Computed values

r2SCAN+rVV10 run on amorphous Si₂N₂O functionalized with NH₂ at 1.7/nm², OH at 3.4/nm² and NH at 3.4/nm², reaction O-H* + Ru(dmbd)(CO)3 → O-Ru(CO)3(dmbd·H)* (Ru(dmbd)(CO)3 = tricarbonyl(2,3-dimethylbutadiene)ruthenium), 1.18 nm² supercell (remark: this method missed its lab check on barriers; its edge-sharing tetrahedra may be unusually reactive; one patch of a glass that a learned potential made; the slab has a lower form) finished: activation barrier (from the adsorbed state) = 2.21 eV, transition-state energy (relative to the separated reactants) = 1.37 eV
HSE06-D3(BJ)//r2SCAN+rVV10 run on Cl- and NH-capped β-Si₃N₄(0001) (6.0 and 6.0 sites/nm², respectively), reaction Ru(tmm)(CO)3 → Ru(tmm)(CO)2* + CO (Ru(tmm)(CO)3 = tricarbonyl(trimethylenemethane)ruthenium), 1.50 nm² supercell (remark: r2SCAN+rVV10 missed its lab check on barriers) finished: activation barrier (from the adsorbed state) = 1.83 eV, transition-state energy (relative to the separated reactants) = 1.40 eV